Simulation summary

Calculations on V_O with added N near the a-HfO2/a-InGa3Zn2O8 interface (1.0 Å into the amorphous HfO2 from interface 1) with TASK (remark: one site in one model; shallow levels aren't counted; the defect moves or rebonds away from this site; includes a wider rearrangement of the stack; a more oxidized form may be more stable) yield a preferred charge state for a Fermi level at the valence band top of amorphous InGa3Zn2O8 of 5 e.
With HISS, we obtain for C_O with added H near the a-Al2O3/a-InGa3Zn2O8 interface (5.9 Å into the amorphous InGa3Zn2O8 from interface 1) (remark: one site in one model; shallow levels aren't counted; the passivant doesn't stay bonded at the defect; includes a wider rearrangement of the stack; its depth differs with its charge) a preferred charge state for a Fermi level at the valence band top of amorphous InGa3Zn2O8 of 7 e and a q at EF = E_CBM of amorphous InGa3Zn2O8 of 1 e.